Computed values

We ran r2SCAN-L on a neutral O interstitial in In4Al3P7 [R3m] (42-atom cell) and found that its calculated widest gap near the Fermi level is 1.285 eV and its calculated gap between filled and empty levels is 1.285 eV.
When a neutral Si vacancy (site 4 of 7) in Ge9Si7 [Pmm2] (32-atom cell, Ge-rich) is calculated with PET-OMAD-S (machine-learned potential), the formation energy is 2.5 eV.
We ran PBEsol on a vanadium dopant on a silicon site in AlSiCN [P3m1] (site fraction 1/18) and found that its substitution energy is 2.3 eV.
When a free-standing 2D crystal of ordered Hf0.8Ti0.2S0.2Se1.8 [Cm] (1L nanosheet) is calculated with r2SCAN+D3(BJ) (remark: doubtful: differences from other cells or methods may come from unequal k-meshes, smearings or other settings), the cleavage energy is 0.4 J/m².
We ran MACE-MPA-0 (machine-learned potential) on the neutral V(W) defect (site 2 of 3) in ordered TaW2.5Mo0.5 [Pbam] (32-atom simulation cell, with respect to the elemental phases) and found that its formation energy is 4.2 eV.
We ran r2SCAN on the Cl(S) defect in KScS2 [R-3m] (site fraction 1/14) and found that its calculated widest gap near the Fermi level is 2.329 eV and its calculated gap between filled and empty levels is 0.000 eV.
We ran LDA on the neutral Zn(i) defect in Ba2Zn3In2 [C2/m] (28-atom simulation cell, with respect to the elemental phases) (remark: doubtful: it includes the strain energy of another functional's geometry) and found that its formation energy is 0.0 eV.
We ran PBEsol on Ta2NbWC2 [P3m1] and found that its bulk modulus is 277 GPa.
When AgBiSTe [P4/nmm] is calculated with r2SCAN, the volume is 26 Å³ per atom.
When Ca substituting for Hf in Co2HfSi2 [I4/mmm] (1 in 5) is calculated with BLYP (remark: doubtful: it includes the strain energy of another functional's geometry), the substitution energy is 0.1 eV.
We ran HSE06 on the Hf(Zr) defect (8-fold site) in Zr5Pb3 [P63/mcm] (10% Hf-doped) and found that its density of states within about 0.4 eV of the Fermi level is 0.444 states/eV per atom.
When a (100)-cut slab of HfWSi (about 10 Å thick, with tantalum in place of the outermost hafnium) is calculated with MGGAC, the work function is 3.6 eV.
When the (001) surface of BaHfS3 [Pnma] (6.9 Å film) is calculated with PBEsol (remark: doubtful: the cells may differ in a second way, such as a distortion that only some of them made, so their differences needn't come from the stated change), the surface energy is 0.6 J/m².
We ran r2SCAN on the P(Te) defect in ordered Cd0.8Hg0.2Se0.2Te0.8 [I-4] (site fraction 1/12) and found that its lattice constant a is 10.18 Å, its lattice constant c is 6.388 Å, its mean distance from the doped site to its 4 nearest neighbours is 2.503 Å and its change in volume per atom is -2.318 %.
When Sn3CuAg2 [R-3c] is calculated with r2SCAN, the volume is 22 Å³ per atom.
We ran optPBE-vdW on a vanadium dopant on a manganese site in ilmenite CoMnO3 (site fraction 1/8) and found that its net spin moment of the cell is 2 μB and its largest spin moment on one atom is 2.573 μB.
When the N(O) defect in BFN (Ba2FeNbO6) [Fm-3m] (site fraction 1/24) is calculated with PBEsol (remark: not the ground state; doubtful: the moment doesn't fit the electron count, so bands are partly filled on this k-mesh), the net spin moment of the cell is 18.78 μB and the largest spin moment on one atom is 3.849 μB.
We ran r2SCAN on Ta5Mo3 [P4/mmm] and found that its density of states within about 0.4 eV of the Fermi level is 0.897 states/eV per atom.
We ran HSE12s on the Pt(Rh) defect in Ba6RhPd2Au [R3] (site fraction 1/4) and found that its density of states within about 0.4 eV of the Fermi level is 0.564 states/eV per atom.
We ran r2SCAN on ZrNiPt7 [Fmm2] and found that its net magnetic moment is 0.2 μB per atom.
When the (10-10) surface of BaGdO3 [R-3c] (5.3 Å film) is calculated with HSE12s, the largest spin moment on one atom is 6.805 μB.
We ran optB88-vdW on Hf2SnS6 [P-31m] and found that its mean electron effective mass is 0.56 electron masses.
When the neutral V(Ge) defect in Mo5Ge3C [P63/mcm] (36-atom simulation cell, with respect to the elemental phases) is calculated with TM (remark: doubtful: it includes the strain energy of another functional's geometry), the formation energy is 3.0 eV.
We ran r2SCAN+rVV10 on the O(F) defect (2-fold site) in YCoF5 [C2/c] (site fraction 1/20) (remark: doubtful: it includes the strain energy of another functional's geometry) and found that its substitution energy is 2.4 eV.
When Sc2O(11-20) [P-3m1] (8.0 Å thick) is calculated with r2SCAN, the surface energy is 1.3 J/m².
When the Zn(Al) defect in HfGaAl2 [I4/mmm] (site fraction 1/18) is calculated with r2SCAN+SOC, the density of states within about 0.4 eV of the Fermi level is 0.304 states/eV per atom.
We ran optB88-vdW on ordered ScPtGa1.5Al0.5 [Cm] and found that its density of states within about 0.2 eV of the Fermi level is 0.391 states/eV per atom.
We ran PBEsol on the neutral Mn(Ni) defect (site 1 of 5) in VMnNi14 [P4/mmm] (supercell size: 32 atoms) and found that its density of states within about 0.4 eV of the Fermi level is 1.330 states/eV per atom, its spin polarisation near the Fermi level is -19.04 %, its net spin moment of the cell is 17.5 μB and its largest spin moment on one atom is 3.021 μB.
When SnTe3(110) [P4/mmm] (18.9 Å thick) is calculated with HSE06 (remark: doubtful), the work function is 4.4 eV.
We ran r2SCAN+rVV10 on Rh8Pd(100) [I4/mmm] (8.0 Å thick) (remark: doubtful: it includes the strain energy of another functional's geometry) and found that its surface energy is 3.0 J/m².
We ran r2SCAN on the P(O) defect in silver metaborate (AgBO2) [I-42d] (site fraction 1/16) and found that its mean distance from the doped site to its 2 nearest neighbours is 2.229 Å and its change in volume per atom is 7.223 %.
We ran HSE06 on the Ti(Zr) defect in Tl2ZrS3 [P21/m] (site fraction 1/4) (remark: doubtful: it includes the strain energy of another functional's geometry) and found that its substitution energy is 1.2 eV.